* intermediate in the aqueous cleavage of the Si-O bond of Si(CH3)(OH)2-OSi(OH)3 (a cluster model of a low-k organosilicate) by OH⁻ with N(CH3)4⁺, 3 further explicit waters, etchant at 1 mol/L, its parts already together, associative path; at this point: adduct: B3LYP-D4/C-PCM length of the Si–O bond to the leaving group 1.674 Å
* AlN (aluminium nitride), chromium dopant on an aluminum site, charge state 0, 3 unpaired spins: r2SCAN + T-matrix (remark: not checked against measurements; leaves out scattering by the defect's spin or reorientation) lowest resonance frequency in phonon scattering from the phase shifts, including broad resonances 4.6 THz
* substitutional Zn on the Ru site in amorphous Ru₈₀P₂₀, averaged over sites: RPBE on r2SCAN geometries (remark: the same calculation in r2SCAN missed its lab check; a learned potential made the glass; sites were chosen for an easy hop of the host's atom) relative activation energy for vacancy hopping vs Ru (barrier difference less binding) -0.88 eV
* gaseous AlCl3(thf), name: trichloro(tetrahydrofuran)aluminium: CCSD(T)//ωB97X-D3(BJ) (remark: not checked against measurements) vertical ionization energy 10.93 eV, adiabatic ionisation energy 10.07 eV
* cristobalite-like germanium(IV) selenide (space group I4̄2d, tetragonal), cobalt dopant on a germanium site, using elemental reference phases for the atomic chemical potentials: rev-vdW-DF2 with HSE06 band edges (remark: not checked against measurements) formation energy with the Fermi level at midgap 1.23 eV, stable charge state q at midgap EF 0.00 e
* GaN (gallium(III) nitride), rhodium dopant on a gallium site, charge +1, spin 1/2, about C1 symmetry, nucleus: Ga with 4 N at 1.94 to 1.99 Å, 3.24 Å from the atom with the most spin: PBEsol on HSE06 geometries (remark: the isotropic part lacks core polarization) isotropic hyperfine parameter a(⁶⁹Ga) 36.6 MHz, axial hyperfine coupling constant b of ⁶⁹Ga (with A∥ = a + 2b) 3.08 MHz
* α-aluminium oxide (space group R3̄c, rhombohedral), germanium-silicon pair (Ge_Al–Si_Al), charge -1, spin 1/2, about C3 symmetry, nucleus: Si with 6 O at 1.77 to 1.87 Å, part of the defect, 3.29 Å from the atom with the most spin: DD-PBE0 on HSE06 geometries (remark: this charge is never the stable one) ∫(ρ↑ − ρ↓) dV over the atom's Voronoi cell -0.001 electrons
* In_Si near the a-SiO₂/a-InGaZnO₄ interface, 5.8 Å from interface 2 in a-SiO₂, coordinated by 4 O: TASK (remark: one site in one model; involves a charge at which the stack's own anions bond to each other; not converged with the cell's size; the same calculation in HSE06 missed its lab check) Fermi level above the amorphous InGaZnO₄ VBM at which charge states +2 and +1 have equal formation energy 0.16 eV, Fermi level above the amorphous InGaZnO₄ VBM at which charge states +1 and -1 have equal formation energy 0.48 eV